Simulation summary

a collision-limit estimate on CCSD(T)//PBE0-D3(BJ) predicts that the gas-phase reaction SiH2Br2 → SiH2Br + Br (remark: not checked against measurements) has a log10 of the upper limit to the high-pressure-limit rate constant (s⁻¹) at 200 °C of -25.2, a log10 of the upper limit to the high-pressure-limit rate constant (s⁻¹) at 300 °C of -17.9 and a log10 of the upper limit to the high-pressure-limit rate constant (s⁻¹) at 400 °C of -12.7. r²SCAN predicts that the nitrogen-nitrogen pair (N(Ge)–N(Ge)) in alpha-germanium (experimental lattice constants, q = 0) (remark: such values missed their lab check; one k-point can split like atoms by about 0.3 eV) has a Ge 2p binding-energy shift from the defect-free crystal in the initial-state approximation (average of 6 atoms 2.9 Å from the defect center) of 0.44 eV, a Ge 2p binding-energy shift from the defect-free crystal in the initial-state approximation (average of 2 atoms 4.0 Å from the defect center) of 0.08 eV and a Ge 2p binding-energy shift from the defect-free crystal in the initial-state approximation (average of 6 atoms 5.1 Å from the defect center) of -0.13 eV.